Calculated properties

With r2SCAN+rVV10, we obtain for trigonal MgIn₂Te₃ [P3m1, #156] a net magnetic moment of 0.00 μB/atom.
Calculations on tetragonal Pt₃Hg [P4/mmm, #123] with phonons alone in PBEsol, at 300 K yield a mean free path of electrons at 300 K of 6.9 nm.
Calculations on KCrSe [P4/nmm] with r2SCAN meta-GGA yield a volume of 24.7 Å³/atom.
With r2SCAN meta-GGA, we obtain for hexagonal Hf₃Zr₃TcBi₂ [P-62m, #189] a volume of 22.4 Å³/atom.